| Formula | System | Functional | Result |
|---|---|---|---|
| Al(N(CH3)2)(Me-amd) adsorbed on Al/Ir-terminated IrAl(110) | Me-amd: N,N'-dimethylacetamidinate | rev-vdW-DF2 | minimum bond length from adsorbed-species aluminum to surface iridium 2.44 Å; minimum Al-Al bond length between adsorbate and surface 2.83 Å; minimum bond length from adsorbed-species nitrogen to surface aluminum 2.05 Å; longest aluminum-nitrogen bond length in the adsorbate 1.94 Å; longest carbon-nitrogen bond length in the adsorbate 1.48 Å; internal Al-C bond length of the adsorbate 2.35 Å |
| Al(NMe2)3 adsorbed on bare Ir(111) | non-dissociative adsorption, θ = 0.98 nm⁻² | rev-vdW-DF2 | min. d(Al–Ir), adsorbate Al to surface Ir 2.51 Å |